Simulation summary

Formula, System, Theory, Remark, Quadrupolar coupling C_Q(²H) [MHz], η (EFG)
low-density amorphous InGaZnO4 (5.53 g/cm³), "H atom (neighbours Zn at 1.63 Å (which has 3 O), Zn at 1.74 Å (3 O), In at 2.30 Å (4 O); nearest O at 2.49 and 2.76 Å) at interstitial H (charge -1; as H on metal; nearest metals Zn at 1.6 Å, Zn at 1.7 Å, In at 2.3 Å, Ga at 3.3 Å and Zn at 3.5 Å)", HSE06 on r²SCAN geometries, "such values missed their lab check, which had only other elements; a learned potential made the glass; usually not the lowest form at this charge", 0.072, 0.46